{"compound": "B19 MoPt", "system": "strained +3.6% in shear between [010] and [001]", "method": "HSE06", "remark": "without LO-TO splitting", "ω_max(Γ) [cm^-1]": 232}
{"compound": "cadmium peroxide", "space_group": "Pa-3", "system": "same cell size and shape as ZnO2", "method": "HSE06", "lowest zone-center optical phonon frequency (negative if imaginary) [cm^-1]": -57.34}
{"compound": "aluminium monoxide", "space_group": "Immm", "system": "same cell size and shape as GaO", "method": "DD-r²SCANH", "calculated smallest valence-to-conduction band gap at the same k-point [eV]": 4.499}
{"compound": "barium yttrium copper sulfide (BaYCuS3)", "space_group": "Cmcm", "method": "r²SCAN+D3(BJ)", "volume [Å³/atom]": 23}
{"compound": "Sc2PSe", "space_group": "P4/mmm", "system": "on the lattice of Sc2AsSe", "method": "HSE06", "calculated band gap [eV]": 0.0}
{"compound": "tungsten niobium carbide (WNbC2)", "space_group": "Amm2", "method": "PBEsol", "ρ(300 K) [μΩ cm]": 31}
{"compound": "intermetallic ZrTiZn4", "space_group": "F-43m", "system": "under biaxial strain of +0.75% in the (001) plane", "method": "PBEsol", "volume [Å³/atom]": 15}
{"compound": "LaMn2GeSi", "space_group": "I4mm", "method": "HSE06", "N(E) within ~0.2 eV of EF [states/eV per atom]": 0.244, "spin polarisation of the electronic states near the Fermi level [%]": -33.55, "highest spin magnetic moment among all atomic sites [μ_B]": 4.135}